With GGA-PBEsol, we obtain for cubic CoNi₇ (space group Fm3̄m) a heat of formation of 0.01 eV/atom.
With r2SCAN meta-GGA, we obtain for Cd3Zn4Te7 (space group Cm) a heat of formation of -0.56 eV/atom.
With HSE06 hybrid DFT, we obtain for trigonal Zr₂C (space group P3̄m1) a heat of formation of -0.73 eV/atom.
With HSE06 hybrid DFT, we obtain for tetragonal Ir₄Rh₄Zn₄Al₃In (space group P4̄2m) a heat of formation of -0.77 eV/atom.
Calculations on Hf2MnTe4 (space group C2/m) with SevenNet-l3i5 (machine-learned potential) yield a heat of formation of -0.64 eV/atom.
With LAK, we obtain for Na2CdGeS4 (space group Pmn21) (remark: doubtful: it includes the strain energy of another functional's geometry) a heat of formation of -1.01 eV/atom.
With r2SCAN meta-GGA, we obtain for rhombohedral Li₂Lu₂Pd₂PbSi (space group R3m) a heat of formation of -0.69 eV/atom.
With BEEF-vdW, we obtain for tetragonal AgAuZnGeTe₄ (space group I4̄) (remark: doubtful: it includes the strain energy of another functional's geometry) a heat of formation of -0.11 eV/atom.
Calculations on rhombohedral RbLi₂AsCl₆ (space group R3̄) with mBEEF yield a heat of formation of -1.60 eV/atom.
Calculations on tetragonal La₃SnN₂ (space group I4/mmm) with SOGGA11 yield a heat of formation of -1.07 eV/atom.
With PET-OMAD-S (machine-learned potential), we obtain for Pd2Pb3 (space group P63/mmc) a heat of formation of -0.21 eV/atom.
With HSE06 hybrid DFT, we obtain for tetragonal Ta₂Rh₂In (space group I4/mmm) a heat of formation of -0.61 eV/atom.